## Mg3Rh4Ge in I4/mmm
r2SCAN meta-GGA results
mean atoms-in-molecules (AIM) charge on Mg: 1.59 e
mean atoms-in-molecules (AIM) charge on Rh: -1.26 e
mean atoms-in-molecules (AIM) charge on Ge: 0.25 e

## LiCuSe in Pnma
r2SCAN meta-GGA results
mean atoms-in-molecules (AIM) charge on Li: 0.89 e
mean atoms-in-molecules (AIM) charge on Cu: 0.26 e
mean atoms-in-molecules (AIM) charge on Se: -1.16 e